[B3LYP-D4/C-PCM] second transition state in the aqueous cleavage of the Si-Sb bond of Si(OH)3-SbH2 (a cluster model of antimony-doped silicon) by water, 3 further explicit waters, in pure water, associative path; at this point: Si-Sb breaks and H transfer: Si–Sb distance to the leaving group = 3.309 Å, imaginary-mode frequency νi (magnitude) = 94 cm⁻¹